Simulation summary

| Compound | Space group | System | Method | Result |
|---|---|---|---|---|
| Cs6BiSbS6 | R3m | - | r2SCAN | mean electron effective mass 0.84 m_e |
| C10H2Br2O2S2 | C2/c | - | HSE06+D3 | mean electron effective mass 3.69 m_e |
| Ni$_{4}$YB | P6/mmm, hexagonal | at 10 GPa | PBEsol | volume 11 Å³/atom |
| C$_{9}$H$_{3}$F$_{2}$NO$_{2}$S | C2/c, monoclinic | - | HSE06+D3(BJ) | formation energy -0.3 eV/atom |